{"formula": "GaKRb2Sb2", "sg": "Ibam", "xc": "r2SCAN + SOC", "r²SCAN bandgap including SOC [eV]": 0.96}
{"formula": "C16H18FNO2", "sg": "C2", "xc": "r2SCAN+rVV10", "mean Bader atomic volume of carbon [Å3]": 10.4, "mean Bader atomic volume of hydrogen [Å3]": 6.0, "mean Bader atomic volume of oxygen [Å3]": 17.8, "mean Bader atomic volume of nitrogen [Å3]": 13.4, "mean Bader atomic volume of fluorine [Å3]": 16.0}
{"formula": "Sc(HPO4)(H2PO4)·H2O", "sg": "P21/c", "xc": "r2SCAN shifted to the HSE06 gap", "zero-frequency electronic refractive index": 1.57, "ε∞": 2.47, "index of refraction at 589 nm": 1.58, "double refraction at long wavelengths": 0.025, "birefringence (λ = 589 nm)": 0.026, "Abbe number": 68}
{"formula": "AgCuCa2", "sg": "Amm2", "xc": "r2SCAN", "C44 [GPa]": 20.7, "C55 [GPa]": 23.6, "C66 [GPa]": 21.7}